{"formula": "V_O defect in the interface region of SiO₂ on Ge(001)", "case": "Ge side of interface 2, 0.4 Å in, site bound to 2 Ge", "xc": "hybrid DFT (HSE06)", "remark": "one site in one model; this method missed its lab check", "isotropic Ge-73 hyperfine coupling constant of the atom with the largest spin density, charge state -1 [MHz]": -140.1}